With r2SCAN+rVV10, we obtain for a Fe (100) [Im$\bar{3}$m]/GaN (100) [F$\bar{4}$3m] junction (remark: this method failed a lab check: work of separation) a W$_{sep}$ of 4.27 J m⁻².